Zn3TaVO8 (space group Cmc21)
functional: LDA+U
remark: doubtful: it includes the strain energy of another functional's geometry
enthalpy of mixing ΔH_mix from the Cmce end members Zn₃V₂O₈ and Zn₃Ta₂O₈: 1.060 meV atom⁻¹